Simulation summary

PBE0-D3(BJ)/SMD//B3LYP-D4 predicts that the H₃O⁺-assisted cleavage of the Si–N bond of Si(OH)₃-NHSi(NH₂)₃ (a Si3N4 model cluster) by HF in water (with 3 extra water molecules treated explicitly, 1 mol L⁻¹ preassembled etchant, via an associative pathway) (remark: this method missed its lab check; the change with temperature is unreliable; ωB97M-V's Si-N barriers are far below those from measured etch rates) has a decadic logarithm of the Eyring–Polanyi rate per bond in s⁻¹ at 80 °C with the pre-formed etchant complex at 1 mol dm⁻³ of 6.5. PBE0-D3(BJ)/SMD//B3LYP-D4 predicts that Si-Br hydrolysis (aq., HF-assisted, Si(SiH₃)₃-Br cluster for post-halogen-etch Si) (1 M etchant, 3 more waters treated explicitly, associative channel) (remark: this method missed its lab check; the change with temperature is unreliable; another of the molecules may react from a side branch more easily; rough, as its top isn't a saddle) has a common logarithm of the transition-state theory (TST) rate per bond per second in 1 molar etchant at 80 °C of 5.5. r2SCAN-D4/SMD//B3LYP-D4 gives the aqueous oxidation of the Si-Si bond of SiH(SiH3)2-SiH3 (a cluster model of silicon) by HO2⁻ (no further explicit waters, etchant at 1 mol/L, multistep oxidation) (remark: this method missed its lab check; the change with temperature is unreliable; with so few waters the barrier may be far off) a common logarithm of the transition-state theory (TST) rate per bond per second in 1 molar etchant at 80 °C of 8.8. PBE0-D3(BJ)/SMD//B3LYP-D4 gives the aqueous cleavage of the Y-O bond of Y(OH)F(H2O)-OY(OH)2(H2O) (a cluster model of Y2O3) by H2O2 (keeping its O-O bond) (3 further explicit waters, etchant at 1 mol/L, a path on which the metal first binds the new group) (remark: this method missed its lab check; the metal has fewer neighbors than in many solids, so may react far more easily than its film; the metal may hold too few waters; ωB97M-V's barriers on metals are below measured ones; forms with a further bridge, which can be much lower, were left out) a common logarithm of the transition-state theory (TST) rate per bond per second in 1 molar etchant at 25 °C of 7.3. LC-ωPBE-D3(BJ)/SMD//B3LYP-D4 predicts that Hf-N bond breaking by aqueous H₃PO₄ etchant on surface-oxidized Hf nitride (surface cluster model HfF₃-NH₂) (3 additional explicit water molecules, 1 M etchant, pathway in which the metal first binds the incoming group) (remark: this method missed its lab check; the change with temperature is unreliable; the metal has fewer neighbors than in many solids, so may react far more easily than its film; the metal may hold too few waters; ωB97M-V's barriers on metals are below measured ones) has a common logarithm of the transition-state theory (TST) rate per bond per second in 1 molar etchant at 80 °C of 4.5 and a common logarithm of the transition-state theory (TST) rate per bond per second in 1 molar etchant at 160 °C of 5.9. r2SCAN-D4/SMD//B3LYP-D4 predicts that the aqueous cleavage of the Si-N bond of SiF3-NHSiH3 (a cluster model of silicon nitride) by H3PO4 (1 further explicit water, etchant at 1 mol/L, associative path) (remark: this method missed its lab check; the change with temperature is unreliable; ωB97M-V's Si-N barriers are far below those from measured etch rates) has a common logarithm of the transition-state theory (TST) rate per bond per second in 1 molar etchant at 80 °C of 5.9 and a common logarithm of the transition-state theory (TST) rate per bond per second in 1 molar etchant at 160 °C of 6.9. LC-ωPBE-D3(BJ)/SMD//B3LYP-D4 predicts that In–P bond scission in In(OH)₂(H₂O)-PH₂, a molecular model of InP, via acidic hydrolysis with H₃O⁺ in water (no additional explicit waters, 1 M etchant, hydrolysis path) (remark: this method missed its lab check; the change with temperature is unreliable; the metal has fewer neighbors than in many solids, so may react far more easily than its film; the metal may hold too few waters; with so few waters the barrier may be far off; ωB97M-V's barriers on metals are below measured ones) has a common logarithm of the transition-state theory (TST) rate per bond per second in 1 molar etchant at 80 °C of -1.9 and a common logarithm of the transition-state theory (TST) rate per bond per second in 1 molar etchant at 160 °C of 0.6. LC-ωPBE-D3(BJ)/SMD//B3LYP-D4 gives the aqueous cleavage of the Al-N bond of Al(NH2)2(NH3)-NHAl(NH2)2(NH3) (a cluster model of AlN) by water (3 further explicit waters, in pure water, hydrolysis) (remark: this method missed its lab check; the change with temperature is unreliable; the metal has fewer neighbors than in many solids, so may react far more easily than its film; the metal may hold too few waters; ωB97M-V's barriers on metals are below measured ones; forms with a further bridge, which can be much lower, were left out) a per-bond log10 TST rate (rate in s⁻¹) in water alone at T = 80 °C of 7.6 and a per-bond log10 TST rate (rate in s⁻¹) in water alone at T = 160 °C of 8.7.